amorphous In₂₁.₇Hf₉.₅Al₆.₉O₆₁.₉ by r2SCAN+rVV10 (remark: a learned potential made the glass; this method failed its lab check; its conductivities tend to be low) -> Allen-Feldman thermal conductivity (100 K) 0.397 W/(m K), Allen-Feldman thermal conductivity (150 K) 0.534 W/(m K), Allen-Feldman thermal conductivity (200 K) 0.634 W/(m K), Allen-Feldman thermal conductivity (250 K) 0.705 W/(m K), Allen-Feldman thermal conductivity (400 K) 0.817 W/(m K), Allen-Feldman thermal conductivity (500 K) 0.851 W/(m K)
amorphous Zr₁₃.₁Hf₉.₅La₉.₅Mg₄.₄O₆₃.₆ by r2SCAN+rVV10 (remark: a learned potential made the glass; this method failed its lab check; its conductivities tend to be low) -> Allen-Feldman thermal conductivity (100 K) 0.415 W/(m K), Allen-Feldman thermal conductivity (150 K) 0.578 W/(m K), Allen-Feldman thermal conductivity (200 K) 0.696 W/(m K), Allen-Feldman thermal conductivity (250 K) 0.778 W/(m K), Allen-Feldman thermal conductivity (400 K) 0.904 W/(m K), Allen-Feldman thermal conductivity (500 K) 0.942 W/(m K)
amorphous In₃₃.₄W₄.₁O₆₂.₅ by r2SCAN+rVV10 (remark: a learned potential made the glass; this method failed its lab check; its conductivities tend to be low) -> Allen-Feldman thermal conductivity (100 K) 0.440 W/(m K), Allen-Feldman thermal conductivity (150 K) 0.570 W/(m K), Allen-Feldman thermal conductivity (200 K) 0.659 W/(m K), Allen-Feldman thermal conductivity (250 K) 0.720 W/(m K), Allen-Feldman thermal conductivity (400 K) 0.812 W/(m K), Allen-Feldman thermal conductivity (500 K) 0.839 W/(m K)
amorphous SnGe₅SbTe₃ by r2SCAN+rVV10 (remark: a learned potential made the glass; this method failed its lab check; its conductivities tend to be low) -> Allen-Feldman thermal conductivity (600 K) 0.199 W/(m K)
amorphous Si₁₈.₇Ba₁₂.₄Ti₆.₄O₆₂.₅ by r2SCAN+rVV10 (remark: a learned potential made the glass; this method failed its lab check; its conductivities tend to be low) -> Allen-Feldman thermal conductivity (600 K) 0.664 W/(m K)
amorphous Zn₁₉.₇In₁₂.₂W₇.₅O₆₀.₆ by r2SCAN+rVV10 (remark: a learned potential made the glass; this method failed its lab check; its conductivities tend to be low) -> Allen-Feldman thermal conductivity (100 K) 0.401 W/(m K), Allen-Feldman thermal conductivity (150 K) 0.509 W/(m K), Allen-Feldman thermal conductivity (200 K) 0.579 W/(m K), Allen-Feldman thermal conductivity (250 K) 0.627 W/(m K), Allen-Feldman thermal conductivity (400 K) 0.702 W/(m K), Allen-Feldman thermal conductivity (500 K) 0.724 W/(m K)
amorphous germanium-silicon-tellurium-selenium (17 at.% Ge, 14 at.% Si, 12 at.% Te and 57 at.% Se) by r2SCAN+rVV10 (remark: a learned potential made the glass; this method failed its lab check; its conductivities tend to be low) -> Allen-Feldman thermal conductivity (100 K) 0.118 W/(m K), Allen-Feldman thermal conductivity (150 K) 0.125 W/(m K), Allen-Feldman thermal conductivity (200 K) 0.128 W/(m K), Allen-Feldman thermal conductivity (250 K) 0.130 W/(m K), Allen-Feldman thermal conductivity (400 K) 0.132 W/(m K), Allen-Feldman thermal conductivity (500 K) 0.133 W/(m K)
amorphous Si₂₆.₃Ca₈.₄Y₅.₂O₄₂.₇N₁₇.₄ by r2SCAN+rVV10 (remark: a learned potential made the glass; this method failed its lab check; its conductivities tend to be low) -> Allen-Feldman thermal conductivity (100 K) 0.435 W/(m K), Allen-Feldman thermal conductivity (150 K) 0.608 W/(m K), Allen-Feldman thermal conductivity (200 K) 0.728 W/(m K), Allen-Feldman thermal conductivity (250 K) 0.814 W/(m K), Allen-Feldman thermal conductivity (400 K) 0.962 W/(m K), Allen-Feldman thermal conductivity (500 K) 1.01 W/(m K)